Calculated properties

formula  case  method  remark  NQCC C_Q for ¹⁷O [MHz]
amorphous InGaZnO₄  O atom (bonded to 1 In, 1 Ga and 1 Zn; 2.85 Å from the defect) at interstitial H (charge -1; as H on metal; nearest metals Ga at 1.8 Å, In at 2.0 Å, Zn at 2.3 Å, Ga at 2.9 Å and In at 3.2 Å)  LAK on r2SCAN geometries  such values missed their lab check; a learned potential made the glass; usually not the lowest form at this charge; includes a lasting rearrangement of the glass  -3.18